- MgBeZn$_2$O$_4$ (space group No. 121), neutral Zn vacancy, 40-atom supercell: r²SCAN net spin magnetic moment per cell 2 μ_B, maximum atom-resolved spin moment 0.302 μ_B
- AsSeCl, neutral Cl vacancy in a sheet, 36-atom supercell: WC net spin magnetic moment per cell 0.999 μ_B, maximum atom-resolved spin moment 0.073 μ_B